Q: What does r²SCAN + harmonic transition-state theory give for an N dangling bond (backed by two Si) near the interface of Si3N4 on the polar faces of Al0.25Ga0.75N (2.4 Å into the amorphous Si3N4 from interface 2, the N face, (000-1), of Al0.25Ga0.75N against Si3N4, total charge 0, reaction: N-H + H′2 → N-H′ + HH′) (remark: one path at one site in one model; an end point may not be fully relaxed; more than one step, with one saddle converged; only H's modes are counted; no tunnelling; not checked against measurements)?
A: The factor by which the forward reaction is faster with hydrogen than with deuterium at 125 °C is 2.1 and the factor by which the forward reaction is faster with hydrogen than with deuterium at 400 °C is 2.0.

Q: What does r²SCAN + harmonic transition-state theory give for a Si dangling bond (backed by two Si and one O) near the interface of HfSiO4 on Si(001) (0.6 Å into the Si from interface 2, the lower (001) face of Si against HfSiO4, total charge -1, reaction: Si-H + H in a bond of the channel → bare Si + H2) (remark: one path at one site in one model; the bonds that change differ from those named; only H's modes are counted, with one too many at the saddle; no tunnelling; the same calculation in HSE06 missed its lab check)?
A: The factor by which the forward reaction is faster with hydrogen than with deuterium at 125 °C is 1.9, the factor by which the forward reaction is faster with hydrogen than with deuterium at 400 °C is 1.4, the KIE (k<sub>H</sub>/k<sub>D</sub>) of the reverse reaction at 125 °C is 2.0 and the KIE (k<sub>H</sub>/k<sub>D</sub>) of the reverse reaction at 400 °C is 1.6.

Task: estimate the r²SCAN + harmonic transition-state theory result for an O vacancy near the interface of SiO2 on Si(001) (model 3) (0.1 Å into the amorphous SiO2 from interface 1, total charge 0, reaction: Si-Si + H2O → Si-OH + H-Si) (remark: one path at one site in one model; only H's modes are counted; no tunnelling; not checked against measurements).
Answer: factor by which the forward reaction is faster with hydrogen than with deuterium at 125 °C 3.9, factor by which the forward reaction is faster with hydrogen than with deuterium at 400 °C 2.4, KIE (k<sub>H</sub>/k<sub>D</sub>) of the reverse reaction at 125 °C 1.8 and KIE (k<sub>H</sub>/k<sub>D</sub>) of the reverse reaction at 400 °C 1.6

Task: estimate the r²SCAN + harmonic transition-state theory result for a threefold-coordinated Si atom with one dangling bond and three O neighbours, near the interface between SiO<sub>2</sub> and Si<sub>0.5</sub>Ge<sub>0.5</sub>(001) strained to the Si lattice (3.6 Å into the amorphous SiO2 from interface 2, total charge 0, reaction: Si-H + H2O → Si-OH + H2) (remark: one path at one site in one model; an end point may not be fully relaxed; only H's modes are counted; no tunnelling; not checked against measurements).
Answer: factor by which the forward reaction is faster with hydrogen than with deuterium at 125 °C 4.2 and factor by which the forward reaction is faster with hydrogen than with deuterium at 400 °C 2.6

Task: estimate the r²SCAN + harmonic transition-state theory result for dangling bond on a silicon atom with two Si and one O nearest neighbors, in the vicinity of the HfO<sub>2</sub>/Si(001) interface (0.4 Å into the Si from interface 1, the upper (001) face of Si against HfO2, total charge 0, reaction: Si-H + HF → Si-F + H2) (remark: one path at one site in one model; only H's modes are counted; no tunnelling; not checked against measurements).
Answer: factor by which the forward reaction is faster with hydrogen than with deuterium at 125 °C 2.3, factor by which the forward reaction is faster with hydrogen than with deuterium at 400 °C 1.7, KIE (k<sub>H</sub>/k<sub>D</sub>) of the reverse reaction at 125 °C 1.5 and KIE (k<sub>H</sub>/k<sub>D</sub>) of the reverse reaction at 400 °C 1.7

Task: estimate the r²SCAN + harmonic transition-state theory result for a regular O atom near the interface of SiO2 on 4H-SiC(1-100) (1.3 Å into the amorphous SiO2 from interface 2, total charge +1, reaction: H in a bond of the channel → H on the interface's O) (remark: one path at one site in one model; the bonds that change differ from those named; only H's modes are counted; no tunnelling; not checked against measurements).
Answer: factor by which the forward reaction is faster with hydrogen than with deuterium at 125 °C 2.9, factor by which the forward reaction is faster with hydrogen than with deuterium at 400 °C 2.0, KIE (k<sub>H</sub>/k<sub>D</sub>) of the reverse reaction at 125 °C 4.0 and KIE (k<sub>H</sub>/k<sub>D</sub>) of the reverse reaction at 400 °C 2.4

Q: What does r²SCAN + harmonic transition-state theory give for a regular O atom near the interface of amorphous SiO2 on rutile SnO2(101) (5.8 Å into the amorphous SiO2 from interface 1, total charge +1, reaction: O-H → H on another O, sought towards the channel's middle) (remark: one path at one site in one model; only H's modes are counted; no tunnelling; not checked against measurements)?
A: The factor by which the forward reaction is faster with hydrogen than with deuterium at 125 °C is 3.7, the factor by which the forward reaction is faster with hydrogen than with deuterium at 400 °C is 2.3, the KIE (k<sub>H</sub>/k<sub>D</sub>) of the reverse reaction at 125 °C is 3.4 and the KIE (k<sub>H</sub>/k<sub>D</sub>) of the reverse reaction at 400 °C is 2.2.

Q: What does r²SCAN+rVV10 + harmonic transition-state theory give for near-interface V_O, amorphous SiO<sub>2</sub> on 1L MoS<sub>2</sub> (2.5 Å into the amorphous SiO2 from interface 1, total charge 0, reaction: Si-Si + HCl → Si-Cl + H-Si) (remark: one path at one site in one model; only H's modes are counted; no tunnelling; not checked against measurements)?
A: The factor by which the forward reaction is faster with hydrogen than with deuterium at 125 °C is 2.4, the factor by which the forward reaction is faster with hydrogen than with deuterium at 400 °C is 1.9, the KIE (k<sub>H</sub>/k<sub>D</sub>) of the reverse reaction at 125 °C is 2.6 and the KIE (k<sub>H</sub>/k<sub>D</sub>) of the reverse reaction at 400 °C is 1.9.

Q: What does r²SCAN+rVV10 + harmonic transition-state theory give for an Hf2=O• dangling bond near the a-HfO<sub>2</sub>/1L MoS<sub>2</sub> interface (1.2 Å into the amorphous HfO2 from interface 1, total charge 0, reaction: O-H → bare O + H on a nearby anion) (remark: one path at one site in one model; only H's modes are counted; no tunnelling; not checked against measurements)?
A: The factor by which the forward reaction is faster with hydrogen than with deuterium at 125 °C is 3.7 and the factor by which the forward reaction is faster with hydrogen than with deuterium at 400 °C is 2.4.

Task: estimate the r²SCAN + harmonic transition-state theory result for a regular Ge–O bond in the interfacial region of Al<sub>2</sub>O<sub>3</sub> on Ge(001) (0.1 Å into the amorphous Al2O3 from interface 1, the upper (001) face of Ge against Al2O3, total charge 0, reaction: Ge-O + H2 → Ge-H + H-O) (remark: one path at one site in one model; only H's modes are counted; no tunnelling; not checked against measurements).
Answer: factor by which the forward reaction is faster with hydrogen than with deuterium at 125 °C 1.5, factor by which the forward reaction is faster with hydrogen than with deuterium at 400 °C 1.6, KIE (k<sub>H</sub>/k<sub>D</sub>) of the reverse reaction at 125 °C 2.2 and KIE (k<sub>H</sub>/k<sub>D</sub>) of the reverse reaction at 400 °C 1.6

Task: estimate the r²SCAN + harmonic transition-state theory result for an unsaturated bond on a Ga atom bonded to three N atoms, close to the interface of SiO<sub>2</sub> on the polar faces of Al<sub>0.25</sub>Ga<sub>0.75</sub>N (0.6 Å into the Al0.25Ga0.75N from interface 1, the metal face, (0001), of Al0.25Ga0.75N against SiO2, total charge 0, reaction: among the atoms of Ga• + NH3, a step that breaks N-H and forms Ga-H) (remark: one path at one site in one model; a more direct path may be much lower; only H's modes are counted, with one too many at the saddle; no tunnelling; not checked against measurements).
Answer: factor by which the forward reaction is faster with hydrogen than with deuterium at 125 °C 3.5 and factor by which the forward reaction is faster with hydrogen than with deuterium at 400 °C 1.9